formula; symmetry; theory; 400–700 nm absorption cross section per volume of a sphere in water in the small-particle limit [μm²/μm³]; 700–1350 nm absorption cross section per volume of a sphere in water in the small-particle limit [μm²/μm³]
Ti3Ga5; Cmcm; r2SCAN; 14; 5.2
TiNi4Pt; F-43m; r2SCAN; 10; 3.3
Sc3PdZn8; R3m; r2SCAN; 19; 4.8
LaScSn; P4/nmm; r2SCAN; 15; 5.0
ScAl; Pbam; r2SCAN; 15; 4.6
La10Si8O3; P6/mmm; r2SCAN; 15; 5.0
SrLaPt2In4; Amm2; r2SCAN; 16; 6.1
CuAsO3; R-3; r2SCAN; 13; 4.9
NiCu5In2; P4/mmm; r2SCAN; 23; 3.5
Sc5In2Si2; Cmce; r2SCAN; 19; 6.1
La2MgAs2; P4/mbm; r²SCAN+rVV10; 12; 2.8
Sc4SnC2Bi; P-6m2; r2SCAN; 17; 5.2
LaY2Ge4; Immm; r2SCAN; 14; 6.1
Ho5Au2Sb; I4/mcm; r2SCAN; 24; 6.1
Hf3Ag5; P4/mmm; r2SCAN; 17; 4.1
PtCu2Ga2; C2/m; r2SCAN; 16; 4.5